Relaxed structures from a DFT study of interstitial O in BiSbTe3 (P2/m)

They can include metastable forms and reference structures, such as a clean host or a free molecule. Learned potentials proposed many of the starting structures, and made any amorphous part.

A periodic cell (Bi10OSb10Te30, charge -2), relaxed in r2SCAN+rVV10:
51
Lattice="-7.5259 8.6777 0.0044 5.0161 4.3389 10.3884 2.5098 8.6777 -10.3928" pbc="T T T"
Sb 1.214 10.809 -8.442
Bi -2.51 13.116 -8.385
Te 0.035 8.654 -6.738
Te 0.086 12.987 -6.744
Te -3.803 15.238 -6.652
Te 3.466 10.841 -6.545
Te -1.157 6.445 -3.774
Te -1.184 10.848 -3.802
Te -5.12 13.022 -3.752
Te -1.231 15.196 -3.784
Te 2.396 8.666 -3.666
Te 2.422 13.031 -3.651
Bi -2.485 8.653 -2.089
Sb -6.246 10.831 -2.095
Bi -2.536 13.004 -2.091
Sb 1.227 10.847 -1.965
Bi 5.079 13.011 -1.985
Sb 1.209 15.131 -1.964
Bi -2.524 17.311 -2.017
Sb 1.199 6.508 -1.937
Te -3.797 10.828 -0.278
Te 0.033 17.433 -0.056
Te 0.089 4.242 -0.014
Te -3.746 6.571 -0.012
Te -7.469 8.704 0.006
Te -0.012 8.655 -0.038
Te 3.75 10.825 -0.014
Te -0.041 13.02 -0.048
Te -3.759 15.143 0.013
Te 3.708 15.188 -0.025
Sb -1.133 6.405 1.923
Sb -1.203 15.307 1.942
Bi 2.456 8.684 2.046
Sb 6.346 10.926 1.963
Bi 2.403 12.966 2.01
Bi 2.653 4.121 2.215
Bi -4.832 8.944 2.221
Sb -1.706 10.859 2.313
O -3.693 10.866 2.849
Te 5.121 8.697 3.635
Te 1.234 6.457 3.737
Te 1.243 15.231 3.705
Te -2.274 8.343 3.782
Te 1.219 10.832 3.771
Te -2.316 13.35 3.789
Te 3.725 6.518 6.63
Te -3.722 10.84 6.614
Te -0.044 13 6.622
Te -0.039 8.699 6.728
Bi 2.529 8.681 8.425
Sb -1.239 10.831 8.358

A periodic cell (Bi10OSb10Te30, charge -1, atomic moments summing to 0.6 μB), relaxed in r2SCAN+rVV10 with forces of up to 0.25 eV/Å left:
51
Lattice="-7.5259 8.6777 0.0044 5.0161 4.3389 10.3884 2.5098 8.6777 -10.3928" pbc="T T T"
Sb 1.242 10.88 -8.456
Bi -2.502 13.02 -8.38
Te 0.083 8.669 -6.789
Te 0.081 12.906 -6.753
Te 3.659 10.88 -6.642
Te -3.952 15.098 -6.638
Te -1.198 6.515 -3.838
Te 2.419 8.68 -3.75
Te -1.242 10.821 -3.821
Te 2.44 13.065 -3.767
Te -1.299 15.137 -3.848
Te -5.112 12.948 -3.741
Bi -2.518 8.644 -2.096
Sb 1.231 10.817 -2.07
Bi 5.054 13.018 -2.055
Sb 1.28 15.193 -2.108
Bi -2.5 17.358 -2.061
Sb 1.239 6.477 -2.047
Sb -6.333 10.869 -1.967
Bi -2.587 12.866 -2.017
Te 0.076 8.646 -0.192
Te 0.068 13.129 -0.173
Te 3.734 10.857 -0.084
Te -3.77 15.155 -0.054
Te 3.74 15.236 -0.076
Te -0.03 4.398 -0.036
Te -3.775 6.54 0.003
Te -3.802 10.795 0.019
Te -0.018 17.325 -0.039
Te 0.021 21.65 0.002
Sb -1.106 10.839 1.767
Sb 6.255 10.834 1.888
Sb -1.242 15.148 1.929
Bi 2.478 4.344 1.984
Bi 2.521 8.676 1.953
Bi 2.49 13.046 1.955
Sb -1.33 6.872 2.195
Bi -5.065 8.642 2.221
O -1.67 9.034 2.519
Te 5.084 8.624 3.619
Te -2.41 12.862 3.613
Te 1.202 6.57 3.735
Te 1.23 10.868 3.66
Te 1.182 15.151 3.709
Te -2.814 8.246 4.322
Te 3.815 6.532 6.598
Te -0.044 8.772 6.616
Te -3.732 10.882 6.618
Te -0.128 13.037 6.679
Bi 2.512 8.711 8.323
Sb -1.225 10.852 8.387

A periodic cell (Bi10OSb10Te30, charge -1, atomic moments summing to 0.5 μB), relaxed in r2SCAN+rVV10 with forces of up to 0.15 eV/Å left:
51
Lattice="-7.5259 8.6777 0.0044 5.0161 4.3389 10.3884 2.5098 8.6777 -10.3928" pbc="T T T"
Sb 1.255 10.835 -8.429
Bi -2.601 13.021 -8.1
Te 0.012 8.681 -6.753
Te 3.722 10.862 -6.651
Te 0.132 12.999 -6.7
Te -3.804 15.303 -6.584
Te -3.989 11.305 -5.98
Te -1.164 10.762 -3.778
Te -1.157 15.118 -3.812
Te -1.188 6.493 -3.724
Te 2.451 8.623 -3.69
Te 2.434 13.007 -3.694
Te -5.097 13.066 -3.744
Bi -2.498 12.963 -2.11
Bi -2.44 17.268 -2.066
Bi -2.512 8.589 -2.019
Sb -6.252 10.79 -1.99
Sb 1.247 10.812 -2.018
Bi 5.025 13.013 -2.027
Sb 1.291 6.601 -1.867
Sb 1.245 15.135 -1.947
Te 3.849 10.726 -0.09
Te -0.031 12.908 -0.104
Te 0.033 4.318 0.009
Te -7.499 8.699 -0.019
Te 0.001 8.68 -0.027
Te -3.744 10.847 -0.017
Te -3.703 15.147 -0.02
Te 3.746 15.175 0.005
Te 0.034 17.306 0.035
Te -3.772 6.444 0.06
Bi 2.462 12.857 1.795
Bi 2.552 4.347 2.011
Sb -1.232 6.489 1.984
Bi -5.019 8.71 2
Bi 2.517 8.658 2.013
Sb -1.237 10.787 2.048
Sb 6.216 10.826 2.021
Sb -0.921 15.053 2.183
O 1.067 14.372 2.596
Te -2.416 8.626 3.707
Te 5.02 8.738 3.662
Te 1.22 10.818 3.734
Te -2.36 12.957 3.727
Te 1.239 6.49 3.753
Te 3.83 6.499 6.618
Te -3.704 10.823 6.638
Te -0.084 8.655 6.734
Te -0.09 12.952 6.707
Bi 2.548 8.646 8.362
Sb -1.28 10.767 8.441

A periodic cell (Bi10OSb10Te30, charge -1, atomic moments summing to 0.6 μB), relaxed in r2SCAN+rVV10 with forces of up to 0.20 eV/Å left:
51
Lattice="-7.5259 8.6777 0.0044 5.0161 4.3389 10.3884 2.5098 8.6777 -10.3928" pbc="T T T"
Sb 1.287 10.874 -8.458
Bi -2.527 13.024 -8.386
Te 0.094 13.011 -6.76
Te 0.073 8.682 -6.731
Te 3.708 10.836 -6.663
Te -3.813 15.177 -6.627
Te -1.293 6.319 -4.043
Te -5.018 12.75 -3.865
Te -1.257 15.128 -3.763
Te 2.358 8.715 -3.693
Te -1.177 10.816 -3.742
Te 2.398 13.007 -3.677
Sb 1.072 6.431 -2.228
Bi -2.344 8.449 -2.158
Sb -6.22 10.792 -2.058
Bi -2.578 12.925 -2.067
Bi 5.017 12.957 -2.042
Sb 1.182 15.134 -1.973
Bi -2.555 17.299 -2.035
Sb 1.213 10.848 -1.932
O -0.296 7.653 -1.314
Te -0.018 4.317 -0.027
Te -3.777 6.495 -0.033
Te 3.651 6.533 -0.01
Te -3.769 10.819 0.008
Te 3.769 10.806 -0.012
Te -0.052 13.004 0.024
Te 3.742 15.168 -0.031
Te -0.042 17.324 -0.005
Te -0.009 21.665 -0.007
Te -0.131 9.058 0.334
Sb -1.219 6.58 1.934
Bi 2.481 4.33 1.976
Bi -5.03 8.673 1.998
Sb 6.286 10.881 1.992
Bi 2.465 13.024 2.005
Sb -1.325 15.221 1.983
Bi 2.455 8.707 2.066
Sb -1.31 10.983 2.205
Te 1.155 6.493 3.737
Te -2.454 8.653 3.712
Te 5.123 8.679 3.69
Te 1.207 15.154 3.702
Te 1.191 10.911 3.832
Te -2.566 13.219 3.826
Te 3.79 6.464 6.617
Te -3.747 10.793 6.617
Te -0.127 8.636 6.706
Te -0.093 12.938 6.696
Bi 2.505 8.594 8.323
Sb -1.281 10.802 8.389

A periodic cell (Bi10OSb10Te30, charge -2), relaxed in r2SCAN+rVV10 with forces of up to 0.15 eV/Å left:
51
Lattice="-7.5259 8.6777 0.0044 5.0161 4.3389 10.3884 2.5098 8.6777 -10.3928" pbc="T T T"
Bi -2.411 12.944 -8.432
Sb 1.464 10.52 -8.038
O 2.513 8.715 -7.636
Te 0.092 13.021 -6.69
Te -0.237 8.659 -6.484
Te -3.588 14.964 -6.507
Te -1.247 6.455 -3.731
Te 2.413 8.706 -3.714
Te -1.237 10.873 -3.746
Te 2.359 13.02 -3.696
Te -5.126 13.078 -3.737
Te -1.172 15.191 -3.709
Bi 5.034 12.984 -2.156
Bi -2.548 12.987 -2.052
Bi -2.484 17.35 -2.071
Sb 1.211 6.451 -1.971
Bi -2.501 8.682 -2.035
Sb -6.323 10.81 -2.049
Sb 1.296 10.844 -1.954
Sb 1.257 15.204 -1.898
Te 3.771 6.567 -0.054
Te 0.009 4.285 -0.041
Te -3.788 6.518 -0.006
Te -0.011 8.663 -0.016
Te -3.82 10.82 -0.016
Te 3.775 10.879 -0.043
Te -0.056 13.028 -0.027
Te 3.81 15.097 -0.023
Te 0.023 17.411 -0.046
Sb -1.302 10.816 1.934
Bi 2.523 4.433 1.969
Sb -1.27 6.463 1.975
Bi 2.547 8.739 2.005
Bi 2.398 12.987 1.959
Sb -1.243 15.308 1.98
Bi -5.252 8.702 2.196
Sb 6.53 11.243 2.321
Te -2.424 8.647 3.618
Te -2.406 13.038 3.624
Te 1.214 6.539 3.701
Te 5.096 8.685 3.681
Te 1.151 10.829 3.729
Te 1.191 15.182 3.71
Te 1.4 2.413 3.916
Te 3.775 6.516 6.566
Te -3.66 10.811 6.559
Te -0.068 13.023 6.641
Te -0.064 8.588 6.674
Bi 2.462 8.639 8.385
Sb -1.261 10.838 8.357
Te -2.472 12.994 10.07

A periodic cell (Bi10OSb10Te30), relaxed in r2SCAN+rVV10 with forces of up to 0.31 eV/Å left:
51
Lattice="-7.5259 8.6777 0.0044 5.0161 4.3389 10.3884 2.5098 8.6777 -10.3928" pbc="T T T"
Sb 1.215 10.851 -8.384
Bi -2.534 13.041 -8.325
Te 0.086 13.017 -6.699
Te 0.034 8.621 -6.638
Te -3.841 15.216 -6.578
Te 2.682 9.211 -3.977
Te -1.338 6.379 -3.768
Te -1.184 10.836 -3.778
Te -1.228 15.199 -3.763
Te -5.136 12.931 -3.743
Te 2.412 13.134 -3.69
O 1.476 7.755 -3.455
Sb 1.11 6.342 -2.078
Bi -2.47 8.643 -2.057
Bi -2.531 12.985 -2.065
Sb -6.296 10.789 -2.009
Sb 1.282 10.979 -2.019
Bi 5.032 13.026 -2.022
Bi -2.454 17.403 -2.045
Sb 1.184 15.225 -1.948
Te 3.74 6.539 -0.09
Te -3.768 6.508 -0.001
Te 0.015 8.652 -0.046
Te -3.774 10.819 -0.036
Te 3.755 10.867 0.003
Te -0.033 13.027 -0.012
Te 7.491 12.998 0.021
Te 3.721 15.168 0.044
Te -0.014 17.378 0.026
Te -0.083 4.232 0.051
Bi 2.548 4.405 1.931
Sb -1.226 6.518 1.934
Bi -5.037 8.684 2.037
Bi 2.49 8.69 2.001
Sb -1.248 10.809 1.955
Sb 6.247 10.879 2.039
Bi 2.478 13.013 2.035
Sb -1.272 15.193 2.005
Te 1.255 2.267 3.675
Te 1.215 6.496 3.711
Te -2.42 8.651 3.663
Te 5.072 8.652 3.696
Te 1.165 10.822 3.741
Te -2.429 12.982 3.662
Te 1.176 15.176 3.764
Te 3.788 6.491 6.614
Te -3.697 10.886 6.623
Te -0.138 8.678 6.706
Te -0.097 12.997 6.693
Bi 2.45 8.61 8.361
Sb -1.265 10.845 8.432

A periodic cell (Bi20OSb20Te60), relaxed in r2SCAN+rVV10 with forces of up to 0.12 eV/Å left:
101
Lattice="10.0357 4.3389 -10.3972 -2.5098 13.0166 10.3928 12.5419 4.3389 10.384" pbc="T T T"
Te 7.595 4.313 -6.724
Te 11.203 6.498 -6.633
Te 13.841 6.486 -3.754
Te 9.956 4.326 -3.68
Te 6.326 6.477 -3.74
Te 9.966 8.688 -3.691
Bi 5.037 4.291 -2.038
Sb 8.757 6.501 -1.987
Sb 16.285 6.519 -2.033
Bi 12.548 8.658 -2.038
Sb 8.805 10.882 -2.002
Te 3.745 2.191 0.038
Te 7.524 4.331 0
Te 3.763 6.489 -0.035
Te 11.283 6.487 0.002
Te 7.525 8.684 -0.024
Te 15.036 8.662 0.004
Te 11.264 10.841 -0.015
Te 18.791 10.856 0.02
Te 7.518 13.016 -0.024
Te 15.04 13.007 0.03
Te 11.262 15.185 0.004
Bi 10.044 4.295 2.036
Sb 6.309 6.5 1.988
Sb 13.801 6.463 1.987
Bi 2.528 8.693 2.032
Bi 10.015 8.657 2.015
Bi 17.535 8.665 2.033
Sb 6.292 10.846 1.968
Sb 13.806 10.82 1.998
Sb 21.317 10.838 1.978
Bi 9.995 12.998 2.016
Bi 17.576 12.998 2.048
Sb 13.749 15.148 1.979
Sb 6.284 15.187 1.966
Bi 10.01 17.345 2.026
Bi 2.436 4.338 2.072
Te 5.064 4.357 3.68
Te 8.721 6.494 3.741
Te 16.238 6.477 3.739
Te 12.601 8.63 3.668
Te 5.095 8.674 3.675
Te 8.705 10.82 3.74
Te 20.155 12.903 3.672
Te 5.087 13.012 3.656
Te 12.569 12.976 3.679
Te 8.699 15.172 3.742
Te 12.578 17.343 3.684
Te 1.194 6.559 3.794
Te 16.227 10.82 3.75
Te 16.119 15.102 3.786
Te 3.827 6.517 6.649
Te 11.33 10.835 6.625
Te 11.342 15.178 6.629
Te 18.83 15.2 6.626
Te 7.467 4.42 6.682
Te 11.359 6.555 6.662
Te -0.033 8.707 6.702
Te 7.438 8.708 6.733
Te 14.996 8.651 6.674
Te 3.846 10.861 6.677
Te 7.456 13.006 6.733
Te 14.971 12.988 6.68
Te 3.856 15.158 6.655
Te 14.987 17.408 6.661
Sb 13.76 10.806 8.35
Bi 10.033 4.382 8.36
Sb 6.245 6.509 8.399
Sb 13.765 6.562 8.435
Bi 2.536 8.684 8.384
Bi 10.022 8.7 8.402
Sb -1.265 10.879 8.4
Bi 17.484 12.89 8.408
Bi 2.52 13.013 8.387
Bi 10.049 13.011 8.37
Sb 6.28 15.171 8.427
Sb 13.789 15.185 8.357
Bi 10.022 17.314 8.388
Bi 17.546 17.414 8.351
Sb 6.274 10.846 8.462
Te 12.629 13.006 10.27
Te 12.598 17.415 10.294
Te 12.502 8.751 10.428
Te 8.789 15.153 10.403
Te 16.314 15.188 10.358
Te 16.306 19.544 10.374
Te 8.768 10.876 10.451
Te 5.047 13.013 10.48
Sb 11.409 15.113 12.211
Sb 3.745 15.189 12.399
Bi 15.055 17.36 12.392
Sb 11.2 11.126 12.617
Bi 7.422 12.923 12.619
O 10.818 13.305 12.972
Te 10.124 17.238 14.042
Te 13.753 15.184 14.097
Te 6.162 15.198 14.184
Te 9.736 12.534 14.733
Te 8.83 15.262 17.039
Te 12.483 17.392 17.123
Te 10.045 17.344 20.751

A periodic cell (Bi10OSb10Te30, charge -1, atomic moments summing to 0.6 μB), relaxed in r2SCAN+rVV10 with forces of up to 0.30 eV/Å left:
51
Lattice="-7.5259 8.6777 0.0044 5.0161 4.3389 10.3884 2.5098 8.6777 -10.3928" pbc="T T T"
Sb 1.219 10.735 -8.624
Bi -2.508 13.059 -8.349
O 3.047 10.424 -7.865
Te 0.08 8.646 -6.766
Te 0.196 12.919 -6.772
Te -3.868 15.201 -6.638
Te -1.238 6.521 -3.773
Te -1.232 10.83 -3.79
Te -1.312 15.158 -3.837
Te 2.391 8.664 -3.695
Te -5.157 13 -3.703
Te 2.347 13.031 -3.738
Bi -2.528 13.001 -2.059
Bi 4.969 12.989 -2.084
Sb 1.196 6.454 -2.025
Bi -2.536 8.689 -2.007
Sb -6.33 10.82 -1.972
Sb 1.21 10.832 -2.022
Sb 1.212 15.179 -2.038
Bi -2.534 17.278 -2.042
Te 3.576 15.184 -0.138
Te -0.034 21.585 -0.137
Te 0.02 4.301 -0.047
Te -3.784 6.571 0.044
Te 0.002 8.673 -0.014
Te 3.74 10.835 -0.038
Te -3.812 10.857 0.011
Te -0.037 13.009 -0.043
Te -3.773 15.153 0.017
Te 0.022 17.359 -0.033
Sb -1.253 10.808 1.931
Sb -1.224 15.218 1.932
Sb -1.268 6.482 1.967
Bi 2.48 8.679 2.018
Sb 6.266 10.833 1.951
Bi 2.482 13.02 1.991
Bi -5.242 8.889 2.134
Bi 2.544 4.309 2.29
Te -2.425 8.608 3.588
Te 5.106 8.656 3.659
Te 1.192 10.848 3.731
Te -2.307 13.048 3.683
Te 1.228 15.197 3.74
Te 1.218 6.538 3.799
Te 1.766 2.256 4.378
Te 3.775 6.516 6.619
Te -3.69 10.855 6.583
Te -0.09 8.653 6.668
Te -0.075 13.002 6.697
Bi 2.521 8.69 8.371
Sb -1.193 10.797 8.408

A periodic cell (Bi10OSb10Te30, charge -1, atomic moments summing to 0.6 μB), relaxed in r2SCAN+rVV10 with forces of up to 0.20 eV/Å left:
51
Lattice="-7.5259 8.6777 0.0044 5.0161 4.3389 10.3884 2.5098 8.6777 -10.3928" pbc="T T T"
Sb 1.305 10.863 -8.397
Bi -2.486 13.068 -8.32
Te 0.128 8.722 -6.687
Te 0.149 13.036 -6.703
Te 3.756 10.873 -6.62
Te -3.768 15.204 -6.618
Te 2.581 8.455 -3.819
Te -1.167 10.756 -3.841
Te -1.196 6.523 -3.703
Te -5.118 12.988 -3.704
Te 2.465 13.023 -3.711
Te -1.14 15.182 -3.738
Sb 1.326 10.689 -2.194
Bi -2.447 12.957 -2.082
Sb 1.341 6.447 -1.992
Bi -2.45 8.646 -2.005
Sb -6.27 10.786 -1.995
Bi 5.044 12.996 -2.002
Bi -2.463 17.333 -1.976
Sb 1.234 15.09 -1.926
Te 0.128 12.626 -0.341
Te 0.055 4.34 0.006
Te -3.726 6.503 0.028
Te -7.501 8.683 0.016
Te 0.068 8.667 -0.029
Te -3.755 10.863 0.007
Te 3.779 10.857 -0.001
Te -3.639 15.133 0.009
Te 3.788 15.173 0.029
Te 0.035 17.342 0.029
O 0.31 13.963 1.344
Sb -1.19 10.828 1.934
Bi 2.571 4.365 2.035
Sb -1.169 6.533 1.972
Bi -5 8.712 2.033
Bi 2.595 8.732 2.056
Sb 6.244 10.86 2.061
Bi 2.397 13.196 2.166
Sb -1.046 15.214 2.237
Te -2.385 8.666 3.673
Te 1.199 10.843 3.741
Te -2.346 12.952 3.705
Te 1.27 6.541 3.762
Te 5.036 8.892 3.85
Te 1.325 15.339 4.041
Te 3.824 6.49 6.622
Te -3.692 10.828 6.665
Te -0.058 12.982 6.73
Te -0.079 8.662 6.754
Bi 2.543 8.646 8.381
Sb -1.266 10.786 8.455

A periodic cell (Bi20OSb20Te60, charge -1, atomic moments summing to 0.6 μB), relaxed in r2SCAN+rVV10 with forces of up to 0.14 eV/Å left:
101
Lattice="10.0357 4.3389 -10.3972 -2.5098 13.0166 10.3928 12.5419 4.3389 10.384" pbc="T T T"
Te 7.588 4.321 -6.737
Te 11.198 6.503 -6.639
Te 13.852 6.518 -3.772
Te 9.958 4.333 -3.681
Te 6.323 6.488 -3.739
Te 9.956 8.683 -3.693
Bi 5.037 4.315 -2.022
Sb 8.753 6.499 -1.991
Sb 16.295 6.538 -2.041
Bi 12.547 8.672 -2.045
Sb 8.774 10.87 -2.004
Te 3.744 2.19 0.042
Te 7.526 4.332 0.011
Te 3.755 6.477 0.007
Te 11.285 6.498 -0.004
Te 7.521 8.668 -0.005
Te 15.04 8.68 -0.016
Te 11.266 10.843 -0.017
Te 18.787 10.873 0.009
Te 7.517 13.019 -0.027
Te 15.032 13.014 0.018
Te 11.259 15.196 -0.01
Bi 10.049 4.312 2.041
Bi 2.449 4.374 2.048
Sb 6.295 6.5 1.989
Sb 13.808 6.468 1.982
Bi 2.536 8.698 2.033
Bi 10.014 8.662 2.015
Bi 17.538 8.679 2.019
Sb 13.799 10.831 1.981
Sb 6.296 10.859 1.965
Sb 21.331 10.87 1.978
Bi 10.001 13.013 2.01
Bi 17.581 13.018 2.041
Sb 6.286 15.203 1.962
Sb 13.764 15.169 1.965
Bi 10.005 17.368 2.024
Te 5.06 4.342 3.69
Te 8.722 6.501 3.74
Te 16.243 6.485 3.731
Te 12.606 8.631 3.66
Te 5.097 8.679 3.674
Te 8.709 10.836 3.736
Te 16.227 10.832 3.733
Te 20.148 12.923 3.666
Te 5.088 13.013 3.655
Te 12.578 12.99 3.67
Te 8.698 15.178 3.735
Te 12.579 17.341 3.681
Te 1.181 6.572 3.799
Te 16.134 15.136 3.763
Te 3.82 6.523 6.642
Te 11.351 10.848 6.63
Te 11.349 15.188 6.62
Te 18.817 15.162 6.638
Te 7.478 4.447 6.664
Te 11.361 6.568 6.656
Te 15.015 8.647 6.678
Te -0.06 8.699 6.698
Te 7.45 8.73 6.733
Te 3.843 10.867 6.676
Te 7.458 13.015 6.737
Te 14.999 12.999 6.674
Te 3.853 15.178 6.657
Te 14.998 17.42 6.652
Sb 13.802 15.19 8.34
Bi 17.552 17.404 8.345
Bi 10.032 4.39 8.355
Sb 6.249 6.519 8.389
Sb 13.762 6.566 8.442
Bi 2.523 8.694 8.373
Bi 10.036 8.71 8.402
Sb 13.788 10.819 8.353
Sb -1.264 10.896 8.39
Bi 17.528 12.948 8.396
Bi 2.537 13.025 8.394
Bi 10.057 13.018 8.372
Sb 6.275 15.178 8.427
Bi 10.037 17.336 8.368
Sb 6.275 10.857 8.468
Te 12.647 13.01 10.249
Te 12.626 17.458 10.255
Te 12.514 8.739 10.409
Te 8.773 10.891 10.441
Te 8.796 15.173 10.398
Te 16.311 15.187 10.368
Te 16.307 19.552 10.357
Te 5.034 13.028 10.457
Sb 11.439 15.146 12.169
Sb 3.744 15.194 12.4
Bi 15.064 17.367 12.391
Sb 11.209 11.199 12.631
Bi 7.483 12.974 12.621
O 10.857 13.356 12.911
Te 10.135 17.242 14.028
Te 13.761 15.201 14.088
Te 6.164 15.212 14.185
Te 9.702 12.597 14.722
Te 8.82 15.26 17.036
Te 12.487 17.395 17.121
Te 10.04 17.348 20.753

A periodic cell (Bi20OSb20Te60, charge -2), relaxed in r2SCAN+rVV10:
101
Lattice="10.0357 4.3389 -10.3972 -2.5098 13.0166 10.3928 12.5419 4.3389 10.384" pbc="T T T"
Te 7.591 4.336 -6.733
Te 11.225 6.504 -6.668
Te 13.888 6.54 -3.8
Te 9.946 4.35 -3.749
Te 6.341 6.498 -3.749
Te 9.967 8.659 -3.694
Bi 5.048 4.322 -2.019
Sb 8.77 6.481 -1.979
Sb 16.252 6.464 -1.963
Bi 12.545 8.639 -2.021
Sb 8.773 10.837 -2.012
Te 15.079 8.727 -0.054
Te 3.727 2.142 -0.05
Te 7.575 4.312 0.003
Te 3.756 6.498 -0.011
Te 11.294 6.464 -0.009
Te 7.537 8.668 -0.015
Te 11.292 10.846 -0.02
Te 7.525 13.012 -0.021
Sb 21.341 10.827 1.942
Bi 2.508 4.33 1.991
Sb 6.318 6.482 1.973
Sb 13.855 6.59 1.952
Bi 10.024 8.621 2.01
Bi 2.441 8.715 2.041
Bi 17.563 8.703 1.99
Sb 6.271 10.83 1.996
Sb 13.822 10.887 1.969
Bi 10.028 13.006 2.007
Bi 17.557 13.083 2.006
Sb 6.265 15.169 1.95
Sb 13.864 15.221 1.97
Bi 10 17.331 1.992
Bi 10.157 4.097 2.228
Te 20.159 12.979 3.644
Te 5.061 4.353 3.661
Te 1.217 6.474 3.729
Te 8.714 6.492 3.727
Te 16.262 6.544 3.721
Te 5.074 8.667 3.654
Te 12.635 8.721 3.652
Te 8.718 10.834 3.725
Te 16.253 10.874 3.721
Te 5.058 13.011 3.654
Te 12.62 13.034 3.658
Te 8.699 15.179 3.73
Te 16.248 15.216 3.738
Te 12.574 17.361 3.658
Te 3.825 6.499 6.629
Te 11.314 6.547 6.627
Te 3.865 10.834 6.634
Te 11.387 10.829 6.594
Te 7.449 13.004 6.642
Te 18.86 15.149 6.64
Te 3.786 15.177 6.584
Te 11.378 15.189 6.581
Te 7.442 4.366 6.687
Te -0.032 8.659 6.698
Te 7.463 8.716 6.686
Te 15.005 8.677 6.685
Te 14.977 13.004 6.704
Te 14.962 17.328 6.709
Bi 10.021 4.346 8.327
Sb 6.269 6.518 8.347
Sb 13.794 6.513 8.303
Bi 10.046 13.025 8.297
Sb 6.274 15.187 8.343
Bi 10.038 17.355 8.295
Bi 17.566 17.369 8.336
Bi 2.541 8.672 8.361
Bi 10.033 8.741 8.372
Sb -1.256 10.851 8.381
Sb 6.271 10.862 8.386
Sb 13.766 10.889 8.425
Bi 2.587 13.018 8.373
Bi 17.551 12.994 8.367
Sb 13.759 15.18 8.415
Te 8.746 15.193 10.122
Te 12.562 8.625 10.337
Te 12.506 17.358 10.342
Te 8.788 6.528 10.361
Te 5.038 8.715 10.383
Te 1.256 10.841 10.378
Te 8.794 10.914 10.403
Te 5.07 13.046 10.406
Te 12.509 13.014 10.364
Te 16.292 15.188 10.372
Te 16.296 19.52 10.363
Sb 11.346 10.772 12.318
Sb 3.713 15.177 12.345
Bi 14.964 17.303 12.429
Bi 7.661 13.268 12.63
Sb 10.799 15.183 12.719
O 8.808 15.184 13.243
Te 10.217 12.695 14.218
Te 13.734 15.178 14.175
Te 10.21 17.675 14.212
Te 5.929 15.192 14.258
Te 8.848 15.181 16.985
Te 12.527 17.313 17.078
Te 10.023 17.326 20.739

A periodic cell (Bi20OSb20Te60), relaxed in r2SCAN+rVV10:
101
Lattice="10.0357 4.3389 -10.3972 -2.5098 13.0166 10.3928 12.5419 4.3389 10.384" pbc="T T T"
Te 7.566 4.307 -6.646
Te 11.222 6.532 -6.638
Te 6.339 6.517 -3.771
Te 13.88 6.549 -3.768
Te 9.974 4.349 -3.719
Te 9.973 8.696 -3.694
Bi 5.016 4.341 -2.048
Sb 8.776 6.513 -2.013
Sb 16.276 6.575 -1.963
Bi 12.549 8.695 -2.027
Sb 8.796 10.867 -1.972
Te 3.732 6.524 -0.06
Te 3.755 2.165 -0.011
Te 7.519 4.346 -0.031
Te 11.291 6.517 -0.02
Te 7.546 8.684 -0.005
Te 15.033 8.702 0.026
Te 18.781 10.815 0.042
Te 11.293 10.862 0.013
Te 7.534 13.022 0.021
Te 15.046 13.029 0.006
Te 11.29 15.19 0.015
Te 7.508 17.338 0.028
Sb 6.253 6.508 1.945
Bi 2.483 4.344 1.999
Bi 10.02 4.354 1.999
Sb 13.799 6.501 2.001
Bi 2.492 8.672 1.998
Bi 10.026 8.672 2.037
Sb 6.28 10.847 1.996
Sb 21.315 10.844 2.009
Sb 13.811 10.866 2.024
Bi 17.562 13.024 2.029
Sb 6.268 15.193 2.04
Sb 13.802 15.206 1.981
Bi 10.014 17.367 2.038
Bi 17.534 8.673 2.084
Bi 10.031 13.025 2.055
Te 5.078 4.353 3.662
Te 1.185 6.518 3.728
Te 8.689 6.503 3.724
Te 5.072 8.669 3.668
Te 12.607 8.682 3.697
Te 5.073 12.996 3.705
Te 12.629 13.047 3.715
Te 20.136 13.039 3.682
Te 16.293 15.294 3.669
Te 12.614 17.383 3.683
Te 16.216 6.484 3.765
Te 8.702 10.843 3.755
Te 16.227 10.889 3.793
Te 8.714 15.2 3.774
Te 15.26 13.505 6.403
Te 3.823 6.515 6.642
Te 11.336 6.479 6.632
Te 11.219 10.729 6.63
Te 3.821 10.839 6.628
Te 3.825 15.175 6.627
Te 11.383 15.201 6.605
Te 18.907 15.237 6.639
Te 7.453 4.356 6.71
Te 14.964 8.582 6.683
Te -0.065 8.684 6.711
Te 7.418 8.65 6.698
Te 7.459 13.016 6.684
Te 15.008 17.461 6.706
O 14.05 12.063 6.878
Sb 13.654 10.712 8.316
Bi 10.061 13.014 8.335
Bi 17.639 13.061 8.35
Sb 13.836 15.326 8.341
Bi 10.06 17.379 8.318
Bi 10.037 4.34 8.374
Sb 6.23 6.509 8.416
Sb 13.771 6.461 8.394
Bi 9.97 8.62 8.367
Bi 2.523 8.689 8.374
Sb -1.268 10.847 8.415
Sb 6.251 10.857 8.383
Bi 2.524 13.02 8.354
Sb 6.264 15.192 8.37
Bi 17.596 17.396 8.398
Te 12.561 13.008 10.341
Te 8.803 15.219 10.332
Te 12.479 8.588 10.443
Te 8.78 10.849 10.365
Te 5.016 13.028 10.364
Te 16.314 15.204 10.382
Te 12.542 17.381 10.374
Te 16.289 19.544 10.419
Sb 11.315 10.857 12.337
Bi 7.554 13.078 12.341
Sb 11.321 15.161 12.341
Sb 3.773 15.198 12.372
Bi 15.038 17.349 12.421
Te 10.107 13.033 14.04
Te 10.096 17.337 14.047
Te 6.213 15.204 14.112
Te 13.721 15.17 14.123
Te 8.85 15.197 17.041
Te 12.462 17.327 17.092
